Calculated properties

| Compound | System | Functional | Remark | Result |
|---|---|---|---|---|
| a free-standing (-111) film of 3 cation layers cut from monoclinic (P21/c) HfO2 | with 4 × (O replaced by 2 F) on each face per 44 Å² cell | HSE06 on r2SCAN+rVV10 geometries | not checked against measurements; the k-mesh can miss a band edge | E_vac − E_VBM averaged over both surfaces 10.98 eV; E_vac − E_CBM averaged over both faces 4.61 eV; theoretical electronic band gap (counting any surface states) 6.37 eV |
| free-standing ZrO2 slab (parent phase: monoclinic P21/c, orientation: (111), cation layers: 3) | bare | r2SCAN+rVV10 | the same calculation in HSE06 missed its lab check; the k-mesh can miss a band edge | bulk-referenced ionization potential (average of the two surfaces) 7.22 eV |
| free-standing (101) slab of polar orthorhombic (Pca21) Hf0.5Zr0.5O2 with 8 cation layers | polar axis c, Hf and Zr in alternate planes, with 3 × (O replaced by 2 F) on each face per 37 Å² cell | one-shot HSE06 on r2SCAN+rVV10 orbitals and geometries | this method missed its lab check; the k-mesh can miss a band edge | ionisation energy I from bulk Ev at the surface with positive bound charge 9.65 eV; ionisation energy I from bulk Ev at the surface with negative bound charge 10.61 eV |
| freestanding anatase-phase (I41/amd) TiO2 nanosheet with (112) faces and 6 cation layers | with 1 HCl taken up on each face per 29 Å² cell | HSE06 on r2SCAN+rVV10 geometries | this method missed its lab check; sensitive to the arrangement of H; the k-mesh can miss a band edge | bulk-referenced ionization potential (average of the two surfaces) 9.52 eV |
| freestanding (11-20)-oriented film of wurtzite AlN (P63mc, 7 cation layers thick) | bare | one-shot HSE06 on r2SCAN+rVV10 orbitals and geometries | not checked against measurements; the k-mesh can miss a band edge | E_vac − E_VBM averaged over both surfaces 6.59 eV; E_vac − E_CBM averaged over both faces 2.33 eV; theoretical electronic band gap (counting any surface states) 4.26 eV |
| freestanding (110)-oriented film of rocksalt MgO (Fm-3m, 7 cation layers thick) | bare | HSE06 on r2SCAN+rVV10 geometries | this method missed its lab check; the k-mesh can miss a band edge | bulk-referenced ionization potential (average of the two surfaces) 6.46 eV |
| unsupported 6-cation-layer slab model of the rutile (P42/mnm) GeO2 (101) surface | 2×1 cell, with 2 H2O taken up on each face per 46 Å² cell | one-shot HSE06 on r2SCAN+rVV10 orbitals and geometries | this method missed its lab check; sensitive to the arrangement of H; the k-mesh can miss a band edge | bulk-referenced ionization potential (average of the two surfaces) 8.18 eV |
| a free-standing (001) film of 6 cation layers cut from polar orthorhombic (Pca21) HfO2 | polar axis c, 1×2 cell, with 2 × (OH⁻ added on the positive face and H⁺ added on the negative face), doped with 2 Al for Hf and 1 O vacancy per 52 Å² cell, dopants in the outermost cation layer at the polarization's positive face | one-shot HSE06 on r2SCAN+rVV10 orbitals and geometries | not checked against measurements; includes a lasting rearrangement of the host; sensitive to the arrangement of H; the k-mesh can miss a band edge | ionization energy (IE) of the surface toward which the polarization points 6.84 eV; ionisation energy I of the surface with negative bound charge 6.72 eV; electron affinity of the positive polar surface 1.44 eV; electron affinity E_vac − EC on the side with negative bound polarization charge 1.32 eV; theoretical electronic band gap (counting any surface states) 5.40 eV |